| Crystal | Space group | Case | expt. | Theory | Result |
|---|---|---|---|---|---|
| wurtzite AlN (10$\bar{1}$0) | - | 10.9 Å thick | AlN (P63mc): ionisation energy 9.5 eV (air-exposed epitaxial film, unchanged after sputter and anneal, synchrotron ARUPS) | GGA-PBEsol | ionization potential 5.70 eV |
| norsethite BaMgC$_{2}$O$_{6}$ (11$\bar{2}$0) | #166 | 5.1 Å thick | - | GGA-PBE | mean nearest-neighbor separation 1.501 Å; z$_{max}$ − z$_{min}$ of the slab's atomic positions 4.522 Å; shortest interatomic distance 1.260 Å |
| MgCdZn2O4 | P3m1 | - | - | PBE+D3 | calculated max. energy gap near E$_{F}$ 0.548 eV; calculated gap between the highest occupied and lowest unoccupied levels 0.548 eV |
| Pt$_{2}$Pd$_{2}$Te$_{7}$S | #156 | distant dopant pair | - | PET-MAD-S 1.6 (machine-learned potential) | pair interaction energy (negative = attractive) -0.110 eV |